[r2SCAN] SrCd2PAs (space group #99): mean electron effective mass = 0.25 electron masses
[PBEsol] YInF6 (yttrium indium fluoride) (space group #123), under biaxial strain of +1.5% in the (110) plane: mean electron effective mass = 0.57 electron masses